DFT results

dehydrated amorphous SiO2 with strained, exposed Si sites and 1.4 free OH/nm², C atom (in C3H7Cl2Si; bonded to 2 H, C and Si) of reacted Si(nPr)Cl3 (split into C3H7Cl2Si (on O) and Cl (on Si)), adsorption density 0.69 nm⁻² by HSE06 ΔSCF on r2SCAN+rVV10 geometries (remark: its lab check passed, but had no case like this; one small patch, and a learned potential made the glass; the surface is metastable, as it has a lower form; other products may be lower) -> C 1s XPS binding energy referred to the vacuum level of the surface before adsorption and calibrated to a single measured peak 290.17 eV